With r2SCAN+rVV10, we obtain for a shorted capacitor of tetragonal (P4mm) PbTiO3 (001) between SrO-ended SrRuO3(001) electrodes (17 cation planes thick, ending in TiO2, cubic perovskite SrRuO3 strained to fit the film, abrupt single-domain model, at the interface that the polarization points toward) (remark: not checked against measurements) an areal density of contacts from the film's Ti to the electrode's Sr of 26.6 per nm², a shortest length of contacts from the film's Ti to the electrode's Sr of 3.41 Å, a mean length of contacts from the film's Ti to the electrode's Sr of 3.41 Å, an areal density of contacts from the film's Pb to the electrode's Sr of 6.6 per nm², a shortest length of contacts from the film's Pb to the electrode's Sr of 3.98 Å and a mean length of contacts from the film's Pb to the electrode's Sr of 3.98 Å.